Computed values

BaAuInAs2 [P3m1] by MACE-MPA-0 (machine-learned potential) -> C44 13.97 GPa, Poisson's ratio (Voigt–Reuss–Hill average) 0.307, polycrystalline longitudinal sound velocity 3.083 km s⁻¹, transverse acoustic velocity v_T in polycrystalline form 1.626 km s⁻¹, Debye temperature derived from elastic moduli 177.2 K